ZnCdW2O6 (R3), at 10 GPa by SCAN → computed energy gap 0.00 eV